Relaxed structures from a DFT study of these cases:
- W on Ga's site with added F near the interface of amorphous HfO2 on amorphous InGaZnO4
- W on Ga's site near the interface of amorphous HfO2 on amorphous InGaZnO4

They can include metastable forms and reference structures, such as a clean host or a free molecule. Learned potentials proposed many of the starting structures, and made any amorphous part.

A periodic cell (FGa19Hf40In20O160WZn20, charge +2), relaxed in r2SCAN:
261
Lattice="11 0 0 0 11 0 0 0 26.3517" pbc="T T T"
O 7.868 1.035 0.054
O 6.042 8.4 0.108
In 1.718 9.317 0.226
O 4.37 5.701 0.445
O 5.178 0.086 0.462
Ga 0.873 4.341 0.716
O 3.425 8.265 0.672
In 9.525 2.167 0.874
O 10.384 5.605 0.888
Zn 5.22 2.023 0.986
O 0.203 7.968 1.124
O 7.623 9.771 1.538
Zn 6.968 7.5 1.59
O 7.173 5.431 1.682
In 4.834 9.563 1.814
O 0.739 10.296 1.846
In 1.882 1.045 1.891
In 9.69 9.56 1.853
Zn 7.256 0.596 2.047
O 0.754 2.842 1.977
O 1.831 5.355 2.01
O 3.655 2.158 2.197
Ga 8.99 5.514 2.213
In 3.623 6.595 2.199
O 6.612 2.424 2.341
O 8.772 7.451 2.312
Ga 0.638 6.771 2.476
O 9.247 0.875 2.633
O 9.222 3.671 2.618
O 5.341 7.741 2.784
O 3.199 10.449 2.825
Zn 2.939 3.774 2.901
Zn 6.162 4.21 2.85
O 1.983 7.812 3.144
O 5.839 10.86 3.382
O 4.505 4.872 3.48
Ga 1.616 9.612 3.546
O 10.444 5.934 3.648
Zn 4.231 0.945 3.701
Zn 8.138 2.454 3.792
In 0.095 3.852 3.761
O 10.313 9.294 3.925
O 1.22 0.625 4.074
In 9.101 7.602 4.512
In 10.192 0.387 4.56
O 1.976 3.967 4.606
O 7.625 5.984 4.561
In 5.773 7.136 4.731
Ga 6.833 10.359 4.812
O 6.806 3.231 5.033
O 3.675 6.767 4.981
O 7.262 8.63 5.005
O 8.171 0.658 5.19
O 10.203 2.653 5.181
O 3.744 1.74 5.398
O 2.058 9.428 5.409
In 3.628 4.75 5.566
Ga 7.261 4.773 5.894
In 2.013 0.623 6.045
Zn 5.46 2.145 6.025
Ga 2.98 7.997 6.096
O 5.963 0.091 6.292
O 5.609 5.489 6.386
O 9.911 7.531 6.473
O 10.961 10.743 6.478
O 4.74 8.448 6.699
Zn 0.389 8.808 6.702
Ga 10.688 3.099 6.897
Ga 7.765 1.007 7.009
O 8.367 4.887 7.373
O 1.817 7.469 7.401
Ga 4.827 10.149 7.382
O 1.031 1.939 7.549
O 0.099 4.792 7.492
O 3.239 4.426 7.634
Ga 9.767 6.107 7.573
O 6.506 2.248 7.684
O 9.247 2.182 7.72
Zn 5.593 6.971 7.663
O 3.093 10.681 7.675
O 8.439 10.645 8.04
Zn 1.763 5.675 8.156
In 10.402 0.425 8.392
O 7.213 7.277 8.638
Zn 2.224 2.414 8.93
In 7.917 3.424 8.893
O 0.552 9.562 8.871
Ga 4.522 4.42 9.036
O 5.645 10.343 8.996
In 7.456 9.233 9.14
O 4.574 6.327 9.207
Ga 2.344 10.006 9.244
O 10.153 6.732 9.348
Zn 5.607 1.304 9.391
O 4.104 2.646 9.447
O 6.254 4.48 9.895
Ga 10.633 8.437 9.985
O 3.487 8.858 10.127
O 2.232 0.535 10.208
O 2.112 5.765 10.165
O 7.222 1.956 10.275
O 10.086 0.946 10.38
In 6.444 6.562 10.511
Ga 3.369 7.051 10.464
O 8.986 4.008 10.646
O 9.08 9.239 10.557
O 1.467 2.873 10.722
Ga 9.676 5.707 10.831
O 6.433 8.733 11.028
Ga 4.88 9.815 11.14
O 5.073 0.629 11.248
Zn 0.744 1.015 11.321
O 0.891 8.033 11.302
In 8.321 0.614 11.364
In 3.492 1.926 11.462
Ga 1.738 4.489 11.533
Zn 6.888 3.345 11.672
O 8.257 6.532 11.661
O 3.573 4.056 11.873
O 4.656 6.745 11.856
O 0.006 5.13 11.967
In 9.86 3.225 12.482
In 8.238 8.633 12.493
F 1.537 10.125 12.661
Ga 4.558 5.2 12.836
O 4.245 9.386 12.83
O 8.048 2.168 12.892
O 10.966 1.55 13.047
O 10.213 9.436 13.017
O 7.58 10.61 12.992
O 6.257 4.501 13.099
W 0.75 8.347 13.113
O 2.949 1.282 13.345
O 1.933 6.752 13.441
O 1.376 3.841 13.531
O 10.432 7.18 13.562
Zn 5.45 8.173 13.566
Zn 7.836 5.808 13.724
O 7.174 7.603 13.886
Zn 10.271 0.014 14.002
O 9.436 4.567 14.033
Zn 3.459 10.516 14.081
Hf 0.346 5.458 14.255
Hf 1.573 2.091 14.514
Hf 7.325 0.992 14.628
O 4.265 5.549 14.645
O 1.611 8.762 14.789
O 5.62 2.288 15.104
Hf 2.972 7.133 15.314
Hf 5.655 4.266 15.428
O 4.64 8.237 15.376
O 8.903 10.979 15.362
O 0.636 0.345 15.464
O 7.344 5.214 15.638
O 8.385 2.415 15.732
O 6.007 10.837 15.736
O 0.08 2.861 15.831
O 2.914 2.687 15.899
O 1.729 5.581 15.89
O 10.266 5.971 15.953
O 3.23 10.807 15.962
Hf 9.145 4.285 16.235
Hf 9.966 1.244 16.57
Hf 4.504 1.266 16.561
Hf 5.837 9.044 16.825
Hf 1.225 9.782 16.771
O 7.491 8.011 16.949
O 2.36 7.87 17.127
O 10.774 8.258 17.17
O 5.374 4.332 17.346
Hf 1.776 3.394 17.524
Hf 0.588 6.417 17.507
O 10.877 4.311 17.692
O 10.473 10.644 17.759
O 5.061 7.428 17.931
O 5.845 1.498 18.039
O 8.271 4.651 17.986
Hf 6.731 6.132 18.2
Hf 9.008 8.744 18.164
O 9.299 1.99 18.302
O 3.464 2.304 18.297
O 2.248 10.287 18.337
O 5.058 9.962 18.501
O 7.919 10.394 18.523
O 1.015 1.962 18.611
O 2.105 5.174 18.595
Hf 3.518 8.509 19.039
Hf 5.21 3.234 19.175
O 8.104 7.206 19.248
Hf 9.808 3.769 19.334
O 10.562 6.152 19.329
Hf 9.674 0.4 19.643
Hf 2.55 0.855 19.702
O 5.82 5.309 19.73
O 1.635 7.787 19.685
Hf 6.304 0.273 19.76
O 9.977 9.062 19.948
O 6.832 2.507 20.174
O 4.552 1.28 20.38
Hf 1.363 5.783 20.417
O 0.526 0.191 20.608
O 8.611 4.768 20.557
O 2.984 9.937 20.61
O 0.402 4.043 20.726
O 4.242 7.606 20.669
O 9.696 2.183 20.758
O 4.156 3.835 20.803
O 8.102 0.169 20.903
Hf 9.239 6.658 20.961
Hf 0.776 9.148 21.063
O 2.259 2.021 21.379
O 5.976 9.93 21.437
Hf 4.657 5.727 21.616
Hf 7.501 3.544 21.763
O 0.142 7.039 21.758
Hf 0.37 2.232 21.887
O 7.905 7.83 21.872
O 2.534 5.944 22.009
Hf 4.11 2.338 22.333
O 6.5 5.212 22.301
Hf 4.17 9.229 22.265
Hf 7.887 9.783 22.391
O 2.073 8.697 22.604
O 10.077 9.562 22.557
O 4.013 0.225 22.839
O 6.141 2.415 22.883
O 8.947 5.646 22.875
O 5.079 7.39 23.1
O 4.139 4.294 23.219
O 8.694 2.901 23.263
O 0.607 0.812 23.449
O 0.394 3.398 23.523
Hf 1.518 6.979 23.481
Hf 7.237 6.729 23.58
O 8.509 0.12 23.999
O 7.249 8.765 24.115
O 3.253 2.12 24.299
Hf 9.685 4.412 24.358
Hf 10.386 10.422 24.373
O 3.946 9.264 24.513
O 6.111 0.295 24.558
Hf 7.296 1.983 24.585
O 0.079 6.02 24.602
O 2.936 6.341 24.717
Hf 4.114 0.239 24.869
O 5.878 5.836 24.893
O 0.601 8.623 24.881
Hf 1.196 2.063 25.004
Hf 3.998 4.344 25.187
O 8.472 6.34 25.279
Hf 4.566 7.416 25.323
O 8.242 3.585 25.633
O 5.567 3.056 25.721
Hf 7.257 10.017 25.79
O 10.782 0.808 25.914
O 10.744 3.347 25.923
Hf 10.142 7.273 25.871
O 9.292 9.252 25.903
O 2.258 3.683 26.016
O 2.369 0.384 26.111
Zn 6.857 4.825 26.234

A periodic cell (FGa19Hf40In20O160WZn20, charge +2), relaxed in r2SCAN:
261
Lattice="11 0 0 0 11 0 0 0 26.3517" pbc="T T T"
O 7.87 1.04 0.055
O 6.056 8.401 0.099
In 1.73 9.322 0.23
O 4.388 5.707 0.439
O 5.192 0.086 0.458
Ga 0.886 4.35 0.716
O 3.443 8.273 0.669
In 9.524 2.176 0.875
O 10.394 5.611 0.892
Zn 5.245 2.021 0.981
O 0.22 7.977 1.121
O 7.638 9.775 1.535
Zn 7.002 7.517 1.578
O 7.199 5.444 1.677
In 4.858 9.57 1.815
In 1.903 1.055 1.897
In 9.712 9.575 1.856
O 0.761 10.306 1.853
O 0.79 2.861 1.989
O 1.856 5.378 1.994
Zn 7.275 0.596 2.061
O 3.682 2.167 2.193
Ga 9.008 5.524 2.238
In 3.646 6.615 2.193
O 6.633 2.427 2.344
O 8.802 7.467 2.31
Ga 0.665 6.786 2.474
O 9.266 0.876 2.636
O 9.246 3.677 2.629
Zn 6.18 4.216 2.826
O 5.378 7.75 2.768
O 3.227 10.46 2.82
Zn 2.959 3.787 2.885
O 2.002 7.833 3.148
O 5.869 10.861 3.405
O 4.531 4.897 3.465
Ga 1.651 9.63 3.564
Zn 4.258 0.952 3.696
O 10.479 5.947 3.651
Zn 8.164 2.458 3.806
In 0.126 3.864 3.775
O 10.348 9.308 3.933
O 1.255 0.631 4.089
O 7.702 5.98 4.524
In 9.146 7.618 4.512
In 10.223 0.397 4.571
O 2.017 4 4.593
In 5.831 7.149 4.709
Ga 6.863 10.37 4.84
O 6.827 3.238 5.04
O 3.726 6.841 4.967
O 7.302 8.639 5.015
O 8.204 0.664 5.215
O 10.22 2.647 5.175
O 3.777 1.736 5.393
O 2.127 9.464 5.432
In 3.671 4.818 5.532
Ga 7.3 4.791 5.868
Zn 5.477 2.161 6.028
In 2.068 0.631 6.07
Ga 3.051 8.039 6.13
O 6.02 0.094 6.342
O 5.674 5.574 6.321
O 9.938 7.551 6.483
O 0.013 10.746 6.486
Zn 0.437 8.818 6.708
O 4.783 8.483 6.776
Ga 10.668 3.081 6.903
Ga 7.783 1.002 7.048
O 0.11 4.788 7.413
O 8.378 4.887 7.372
O 1.849 7.491 7.401
Ga 9.784 6.104 7.549
Ga 4.922 10.163 7.486
O 1.032 1.947 7.568
O 3.298 4.582 7.574
O 9.234 2.184 7.743
O 6.496 2.261 7.698
Zn 5.641 6.968 7.677
O 3.199 10.77 7.746
O 8.512 10.629 8.045
Zn 1.751 5.678 8.066
In 10.462 0.416 8.4
O 7.295 7.225 8.637
In 7.871 3.473 8.905
O 0.676 9.559 8.867
Zn 2.079 2.366 9.073
In 7.626 9.169 9.131
O 5.807 10.391 9.072
Ga 4.274 4.59 9.19
Zn 5.525 1.465 9.336
O 4.604 6.498 9.276
O 10.317 6.653 9.31
Ga 2.441 10.071 9.295
O 3.943 2.777 9.513
O 6.141 4.483 9.976
Ga 10.885 8.328 9.965
O 2.405 5.567 10.104
O 3.648 8.993 10.194
O 2.146 0.558 10.274
O 7.207 1.994 10.256
O 10.116 0.912 10.365
In 6.417 6.56 10.507
Ga 3.301 7.186 10.541
O 9.121 3.955 10.568
O 9.307 9.036 10.56
Ga 9.705 5.677 10.769
O 1.355 2.862 10.861
O 6.587 8.732 10.995
O 5.013 0.815 11.129
Ga 5.107 9.967 11.103
O 1.272 7.895 11.177
In 8.332 0.671 11.303
Zn 0.675 0.864 11.489
In 3.382 1.963 11.53
Ga 1.713 4.505 11.559
O 8.243 6.407 11.603
Zn 6.681 3.282 11.691
O 0.049 5.269 11.96
O 4.616 6.855 11.961
O 3.464 4.042 12.121
In 8.327 8.463 12.378
In 9.794 3.221 12.47
O 0.297 9.97 12.655
F 2.857 9.087 12.786
O 7.867 2.117 12.887
Ga 4.489 5.279 12.912
W 1.024 8.374 13.041
O 5.214 10.002 12.98
O 8.269 10.487 12.965
O 10.757 1.534 13.12
O 6.173 4.501 13.123
O 2.662 1.069 13.262
O 10.465 7.49 13.355
O 2.007 6.638 13.479
Zn 5.499 8.212 13.52
O 1.146 3.799 13.63
Zn 7.767 5.75 13.725
O 7.235 7.568 13.838
Zn 10.053 10.842 13.922
O 9.386 4.583 13.982
Zn 3.742 10.559 14.056
Hf 0.297 5.535 14.198
Hf 1.408 1.994 14.526
Hf 7.266 0.967 14.64
O 4.267 5.521 14.751
O 1.512 8.645 14.856
O 5.527 2.224 15.083
O 4.596 8.261 15.261
O 0.508 0.246 15.444
Hf 5.656 4.205 15.428
Hf 2.973 7.079 15.369
O 8.78 10.881 15.426
O 8.274 2.369 15.713
O 7.328 5.181 15.652
O 5.966 10.822 15.772
O 2.794 2.591 15.879
O 10.958 2.748 15.892
O 1.659 5.558 15.881
O 10.205 5.979 15.886
O 3.205 10.761 15.906
Hf 9.146 4.24 16.217
Hf 9.862 1.144 16.576
Hf 4.43 1.229 16.575
Hf 5.788 9.005 16.786
Hf 1.196 9.756 16.762
O 7.458 8.014 16.946
O 2.334 7.849 17.157
O 10.731 8.242 17.175
O 5.358 4.273 17.341
Hf 1.731 3.371 17.518
Hf 0.542 6.4 17.486
O 10.845 4.325 17.646
O 5.005 7.372 17.843
O 10.474 10.626 17.804
O 5.801 1.462 18.041
O 8.272 4.627 17.961
Hf 6.717 6.098 18.166
Hf 8.977 8.736 18.178
O 9.274 1.981 18.302
O 3.426 2.283 18.28
O 2.252 10.316 18.304
O 5.062 9.906 18.492
O 7.928 10.411 18.543
O 2.071 5.157 18.576
O 0.977 2.023 18.707
Hf 3.495 8.497 19.029
Hf 5.187 3.205 19.171
O 8.076 7.178 19.229
Hf 9.815 3.761 19.326
O 10.548 6.129 19.32
Hf 9.653 0.407 19.661
Hf 2.522 0.849 19.715
O 5.806 5.29 19.701
O 1.614 7.787 19.69
Hf 6.289 0.255 19.758
O 9.943 9.01 19.97
O 6.813 2.485 20.166
O 4.527 1.267 20.374
Hf 1.358 5.781 20.408
O 8.601 4.754 20.536
O 0.506 0.172 20.614
O 4.237 7.586 20.641
O 2.971 9.925 20.597
O 0.385 4.053 20.743
O 9.675 2.191 20.767
O 4.139 3.825 20.797
O 8.085 0.172 20.921
Hf 9.229 6.65 20.947
Hf 0.751 9.13 21.073
O 2.246 2.012 21.4
O 5.966 9.915 21.427
Hf 4.657 5.715 21.603
Hf 7.507 3.522 21.748
O 0.134 7.026 21.756
Hf 0.359 2.242 21.893
O 7.897 7.823 21.861
O 2.533 5.937 22
Hf 4.106 2.333 22.333
O 6.504 5.199 22.279
Hf 4.163 9.222 22.256
Hf 7.884 9.773 22.396
O 2.067 8.687 22.599
O 10.07 9.552 22.564
O 4.01 0.215 22.834
O 6.14 2.409 22.876
O 8.948 5.637 22.863
O 5.077 7.383 23.081
O 4.141 4.291 23.215
O 8.692 2.898 23.267
O 0.598 0.816 23.453
O 0.395 3.402 23.529
Hf 1.522 6.968 23.478
Hf 7.238 6.72 23.564
O 8.509 0.108 24.007
O 7.248 8.755 24.112
O 3.257 2.113 24.296
Hf 9.686 4.414 24.359
Hf 10.388 10.419 24.38
O 3.949 9.259 24.504
O 6.114 0.293 24.552
Hf 7.292 1.988 24.587
O 0.082 6.019 24.603
O 2.945 6.341 24.713
Hf 4.118 0.234 24.864
O 5.883 5.832 24.879
O 0.608 8.622 24.884
Hf 1.2 2.062 25.008
Hf 4.009 4.346 25.184
O 8.479 6.335 25.269
Hf 4.577 7.418 25.317
O 8.249 3.586 25.637
O 5.577 3.053 25.712
Hf 7.266 10.02 25.786
O 10.785 0.807 25.921
O 10.752 3.349 25.93
Hf 10.149 7.272 25.876
O 9.297 9.248 25.904
O 2.267 3.687 26.01
O 2.378 0.387 26.11
Zn 6.883 4.851 26.226

A periodic cell (FGa19Hf40In20O160WZn20, charge +4), relaxed in r2SCAN:
261
Lattice="11 0 0 0 11 0 0 0 26.3517" pbc="T T T"
O 7.841 0.997 0.096
O 6.063 8.387 0.112
In 1.73 9.305 0.221
O 5.189 0.091 0.447
O 4.408 5.71 0.438
Ga 0.895 4.357 0.713
O 3.446 8.257 0.668
In 9.508 2.195 0.875
O 10.389 5.605 0.893
Zn 5.228 2.042 0.976
O 0.213 7.976 1.117
Zn 7.01 7.531 1.6
O 7.603 9.774 1.571
O 7.191 5.428 1.709
In 4.841 9.565 1.8
In 9.73 9.597 1.841
O 0.784 10.302 1.847
In 1.9 1.059 1.893
Zn 7.257 0.604 2.024
O 0.816 2.881 2
O 1.875 5.398 1.968
O 3.687 2.162 2.183
Ga 9.017 5.516 2.243
In 3.667 6.609 2.243
O 6.689 2.425 2.293
O 8.799 7.472 2.274
Ga 0.678 6.791 2.466
O 9.254 0.835 2.607
O 9.252 3.664 2.635
O 5.393 7.766 2.777
O 3.246 10.464 2.83
Zn 2.946 3.776 2.878
Zn 6.226 4.19 2.934
O 2.009 7.842 3.136
O 4.529 4.861 3.447
O 5.902 10.918 3.357
O 10.47 5.957 3.629
Ga 1.661 9.635 3.564
Zn 4.25 0.958 3.698
In 0.13 3.871 3.787
Zn 8.224 2.449 3.864
O 10.343 9.304 3.909
O 1.254 0.632 4.08
O 7.702 6.009 4.521
In 9.157 7.627 4.521
In 10.23 0.376 4.578
O 2.016 4.023 4.583
In 5.837 7.204 4.746
Ga 6.876 10.404 4.815
O 3.728 6.836 4.914
O 6.788 3.294 4.964
O 7.325 8.679 4.973
O 8.203 0.708 5.195
O 10.199 2.645 5.164
O 3.77 1.751 5.379
O 2.135 9.465 5.42
In 3.676 4.821 5.53
Ga 7.295 4.817 5.864
Zn 5.468 2.175 6.021
In 2.07 0.626 6.071
Ga 3.05 8.025 6.094
O 6.01 0.103 6.306
O 5.669 5.594 6.308
O 9.941 7.546 6.485
O 0.014 10.73 6.477
O 4.802 8.47 6.719
Zn 0.447 8.802 6.734
Ga 10.658 3.072 6.903
Ga 7.78 0.998 7.05
O 0.108 4.78 7.396
O 8.377 4.873 7.358
O 1.865 7.467 7.37
Ga 9.783 6.095 7.549
Ga 4.924 10.151 7.454
O 1.027 1.937 7.555
O 3.308 4.568 7.569
O 9.227 2.174 7.74
O 6.493 2.267 7.671
Zn 5.621 6.963 7.695
O 3.202 10.749 7.728
O 8.511 10.606 8.007
Zn 1.753 5.659 8.06
In 10.457 0.398 8.395
O 7.287 7.217 8.631
In 7.866 3.471 8.904
O 0.677 9.533 8.85
O 5.806 10.394 9.04
Zn 2.074 2.344 9.069
In 7.629 9.161 9.122
Ga 4.264 4.575 9.201
Zn 5.521 1.451 9.328
O 4.596 6.486 9.282
O 10.312 6.636 9.309
Ga 2.441 10.056 9.283
O 3.95 2.748 9.502
O 6.136 4.473 9.979
Ga 10.884 8.312 9.966
O 2.405 5.543 10.097
O 7.192 1.978 10.238
O 3.648 8.977 10.179
O 2.142 0.54 10.262
O 10.108 0.899 10.354
In 6.413 6.553 10.507
Ga 3.287 7.173 10.545
O 9.092 3.948 10.581
O 9.305 9.029 10.551
Ga 9.695 5.667 10.773
O 1.363 2.843 10.855
O 6.583 8.731 10.981
O 5.015 0.788 11.122
Ga 5.096 9.938 11.087
O 1.276 7.88 11.173
In 8.326 0.671 11.301
Zn 0.667 0.852 11.479
In 3.379 1.946 11.526
Ga 1.71 4.486 11.561
O 8.237 6.407 11.606
Zn 6.696 3.298 11.684
O 0.04 5.248 11.957
O 4.611 6.849 11.964
O 3.472 4.029 12.105
In 8.325 8.464 12.373
In 9.788 3.217 12.48
O 0.293 9.958 12.651
F 2.855 9.073 12.78
O 7.859 2.117 12.879
Ga 4.487 5.267 12.91
W 1.02 8.365 13.04
O 5.2 9.997 12.968
O 8.262 10.487 12.964
O 10.753 1.525 13.115
O 6.178 4.505 13.133
O 2.663 1.055 13.258
O 10.463 7.477 13.348
O 2.004 6.627 13.48
Zn 5.487 8.2 13.504
O 1.15 3.791 13.623
Zn 7.768 5.761 13.733
O 7.227 7.577 13.836
Zn 10.048 10.833 13.919
O 9.378 4.581 13.99
Zn 3.725 10.541 14.052
Hf 0.295 5.526 14.196
Hf 1.403 1.984 14.515
Hf 7.267 0.967 14.638
O 4.263 5.51 14.75
O 1.507 8.636 14.855
O 5.529 2.223 15.081
O 4.593 8.257 15.246
O 0.503 0.237 15.45
Hf 5.661 4.203 15.42
Hf 2.97 7.064 15.365
O 8.778 10.882 15.428
O 8.277 2.37 15.714
O 7.325 5.196 15.672
O 5.962 10.822 15.771
O 2.791 2.577 15.872
O 10.965 2.743 15.895
O 1.658 5.544 15.884
O 10.207 5.976 15.888
O 3.204 10.745 15.907
Hf 9.143 4.24 16.219
Hf 9.863 1.141 16.576
Hf 4.418 1.224 16.556
Hf 5.779 9.002 16.773
Hf 1.186 9.744 16.758
O 7.45 8.018 16.952
O 2.328 7.839 17.156
O 10.726 8.236 17.183
O 5.36 4.271 17.34
Hf 1.722 3.363 17.503
Hf 0.541 6.392 17.48
O 10.839 4.319 17.645
O 4.989 7.367 17.832
O 10.458 10.617 17.819
O 5.782 1.449 18.045
O 8.27 4.627 17.974
Hf 6.715 6.095 18.149
Hf 8.974 8.736 18.178
O 9.275 1.989 18.305
O 3.419 2.275 18.274
O 2.249 10.297 18.306
O 5.063 9.891 18.499
O 2.068 5.142 18.575
O 7.928 10.415 18.564
O 0.975 2.01 18.703
Hf 3.487 8.487 19.015
Hf 5.175 3.205 19.154
O 8.069 7.17 19.222
Hf 9.807 3.78 19.328
O 10.549 6.103 19.328
Hf 9.629 0.426 19.657
Hf 2.503 0.841 19.7
O 5.802 5.29 19.703
O 1.613 7.771 19.693
Hf 6.275 0.241 19.753
O 9.93 8.934 19.994
O 6.794 2.475 20.162
O 4.51 1.254 20.374
Hf 1.359 5.761 20.403
O 0.474 0.164 20.614
O 8.6 4.77 20.561
O 4.237 7.589 20.648
O 2.946 9.912 20.603
O 0.388 4.034 20.748
O 9.638 2.207 20.781
O 4.122 3.82 20.782
O 8.07 0.17 20.935
Hf 9.232 6.682 20.93
Hf 0.752 9.116 21.06
O 2.232 1.99 21.403
O 5.949 9.908 21.439
Hf 4.658 5.704 21.577
Hf 7.511 3.499 21.729
O 0.138 7.018 21.764
Hf 0.342 2.233 21.886
O 7.866 7.816 21.865
O 2.536 5.93 22.001
Hf 4.147 9.201 22.24
Hf 4.091 2.32 22.305
O 6.497 5.175 22.296
Hf 7.88 9.771 22.397
O 2.054 8.679 22.611
O 10.034 9.551 22.584
O 4.003 0.206 22.824
O 6.132 2.396 22.884
O 8.95 5.657 22.88
O 5.073 7.358 23.094
O 4.139 4.278 23.194
O 8.667 2.906 23.285
O 0.583 0.806 23.462
O 0.373 3.39 23.531
Hf 1.508 6.953 23.465
Hf 7.234 6.71 23.551
O 8.481 0.105 24.041
O 7.235 8.743 24.118
O 3.249 2.111 24.284
Hf 9.679 4.407 24.368
Hf 10.381 10.415 24.386
O 3.94 9.251 24.506
O 6.092 0.29 24.558
Hf 7.261 1.995 24.581
O 0.069 6.017 24.613
O 2.94 6.323 24.722
Hf 4.091 0.231 24.854
O 5.857 5.806 24.887
O 0.58 8.625 24.89
Hf 1.182 2.061 25.008
Hf 3.997 4.331 25.153
O 8.449 6.31 25.287
Hf 4.557 7.415 25.309
O 5.576 3.054 25.704
O 8.244 3.555 25.674
Hf 7.251 10.004 25.763
O 10.758 0.819 25.933
O 10.754 3.357 25.937
Hf 10.13 7.262 25.887
O 9.273 9.249 25.941
O 2.27 3.679 26.004
O 2.364 0.381 26.101
Zn 6.879 4.853 26.249
